Within TASK, monoclinic Al2Zn3Si3N8 (space group Pm) is found to have a DOS near EF (about ±0.4 eV) of 0.087 states/eV per atom.
Within rMS-RPBEl, an O dopant on a N site (ON) in tetragonal PtY2N2 (space group I4/mmm) (1 of 10 replaced) is found to have a DOS near EF (about ±0.4 eV) of 0.157 states/eV per atom.
Within rev-vdW-DF2, a Ba dopant on a Sr site (BaSr) (12-fold site) in trigonal In3Sr9O2 (space group P-3m1) (1 of 18 replaced) is found to have a DOS near EF (about ±0.4 eV) of 0.813 states/eV per atom.
Within SOGGA, Ba2Zr6O13 (space group C2/m) is found to have a DOS near EF (about ±0.4 eV) of 0.185 states/eV per atom.
Within HISS, a neutral vacant Si site (VSi) (site 1 of 5) in triclinic Ge10Si5C (space group P1) (calculated in a cell of 32 atoms) (remark: doubtful: the average over energy may be far from the value at the Fermi level itself, and can even change the other way) is found to have a DOS near EF (about ±0.4 eV) of 0.052 states/eV per atom.
Within GGA-PBEsol, monoclinic InB2NSb2 (space group Cm) (remark: doubtful: the average over energy may be far from the value at the Fermi level itself, and can even change the other way) is found to have a DOS near EF (about ±0.4 eV) of 0.108 states/eV per atom.
cubic InPd3 (space group Pm-3m) was studied in optB88-vdW, where its DOS near EF (about ±0.4 eV) equals 0.751 states/eV per atom.
Within HSE, a neutral H interstitial in Y2AgGa9 (space group P4/mmm) (24-atom cell) is found to have a DOS near EF (about ±0.4 eV) of 0.266 states/eV per atom.
Within optB88-vdW, Zr substituting for W (11-fold site) in WAl4 (space group Cm) (1 in 9) is found to have a DOS near EF (about ±0.4 eV) of 0.310 states/eV per atom.
Within r²SCAN, a neutral Al-on-Ni antisite in VNi2Al (space group P4/mmm) (32-atom cell) is found to have a DOS near EF (about ±0.4 eV) of 0.846 states/eV per atom.
Within SOGGA, MnGaGe (space group P4/nmm) is found to have a DOS near EF (about ±0.4 eV) of 0.589 states/eV per atom, a spin polarization near the Fermi level of -39.78 % and a largest atomic spin magnetic moment of 1.749 μ_B. Experiment gives it an ordered moment of 1.66 μB (Cu2Sb type, for Mn, M(I) site).
Within r²SCAN, C substituting for N (site 1 of 2) in YHf2N3 (space group C2/m) (1 in 15) is found to have a DOS near EF (about ±0.4 eV) of 0.220 states/eV per atom.
Within r2SCAN+SOC, a neutral Sn antisite on the Sb site (SnSb) in trigonal SnAuSb (space group P3m1) (calculated in a cell of 27 atoms) (remark: doubtful) is found to have a DOS near EF (about ±0.4 eV) of 0.490 states/eV per atom.
A Ti dopant on a Zr site (TiZr) (site 3 of 3) in rhombohedral Zr5Hf3N8 (space group R-3m) (1 of 10 replaced) was studied in HSEsol, where its DOS near EF (about ±0.4 eV) equals 0.272 states/eV per atom.
A neutral Co antisite on the Rh site (CoRh) in rhombohedral CoRh3La8 (space group R-3m) (calculated in a cell of 24 atoms) was studied in HSE, where its DOS near EF (about ±0.4 eV) equals 0.795 states/eV per atom.
Within LDA, cubic Cr2Ti (space group Fd-3m) is found to have a DOS near EF (about ±0.4 eV) of 0.696 states/eV per atom.
Mg2Ir5AlB2 (space group P4/mbm) was studied in LDA, where its DOS near EF (about ±0.4 eV) equals 0.307 states/eV per atom.
Within HSE06+D3(BJ), a neutral vacant Se site (VSe) in monoclinic SnTiSe2Te2 (space group P2/m) (calculated in a cell of 24 atoms) is found to have a DOS near EF (about ±0.4 eV) of 0.241 states/eV per atom.
Within r²SCAN, a neutral vacant C site (VC) (site 1 of 3) in rhombohedral Hf8C5N3 (space group R-3m) (calculated in a cell of 32 atoms) is found to have a DOS near EF (about ±0.4 eV) of 0.218 states/eV per atom.
Y substituting for Ca in Ca2PdZn7 (space group C222) (1 in 6) was studied in GGA-PBEsol (remark: doubtful), where its DOS near EF (about ±0.4 eV) equals 0.420 states/eV per atom.
Within rVV10, a neutral F interstitial in TiMoS2Se2 (space group P3m1) (24-atom cell) (remark: doubtful: the cell, or its vacuum, may be too small for this result) is found to have a DOS near EF (about ±0.4 eV) of 0.241 states/eV per atom.
Within r²SCAN, Zr3Hf2TiGeSi2 (space group Amm2) is found to have a DOS near EF (about ±0.4 eV) of 0.590 states/eV per atom and an E_mix (ref. Zr3Ti3GeSi2 and Zr3Hf3GeSi2, both P-62m) of 5.304 meV atom⁻¹.
Within r²SCAN, a neutral vacant C site (VC) in trigonal Ge3Si2C (space group P3m1) (calculated in a cell of 24 atoms) is found to have a DOS near EF (about ±0.4 eV) of 0.175 states/eV per atom.
Within r2SCAN+SOC, a neutral Ge antisite on the Si site (GeSi) in tetragonal Rh4La2Ge3Si (space group P-4m2) (calculated in a cell of 40 atoms) is found to have a DOS near EF (about ±0.4 eV) of 0.566 states/eV per atom.